With r2SCAN+rVV10, we obtain for the (010) surface of Cd3O2S [Cc] (5.7 Å film) a conduction band minimum below the vacuum level of 4.54 eV.
With PBEsol, we obtain for a Cs2KIrH6(110) slab [Fm-3m, cubic] (12.4 Å film) a conduction band minimum below the vacuum level of 1.47 eV.
With HSE06, we obtain for a scheelite-type strontium tungsten oxide(101) slab (14.8 Å film) a conduction band minimum below the vacuum level of 0.84 eV.
With r²SCAN, we obtain for a Sr2Zr3O8(110) slab [C2/m, monoclinic] (16.9 Å film) a conduction band minimum below the vacuum level of 1.54 eV.